Q: What does MACE-MPA-0 (machine-learned potential) give for Sb2GaPAs2 (Imm2) (remark: doubtful: it relaxed to a cell whose proportions differ from the given one's by over 8%; without LO-TO splitting)?
A: The top optical phonon is 288 cm⁻¹.

Q: What does DFT (PBEsol) give for Sc₂BiSbO₈ (Cmmm) (remark: without LO-TO splitting)?
A: The top optical phonon is 722 cm⁻¹.

Q: What does MACE-MPA-0 (machine-learned potential) give for Zr₃Ir intermetallic (Pm-3n) (remark: without LO-TO splitting)?
A: The top optical phonon is 202 cm⁻¹.

Task: estimate the DFT-LDA result for Co4Pt5In (P4/mmm) (remark: without LO-TO splitting).
Answer: top optical phonon 265 cm⁻¹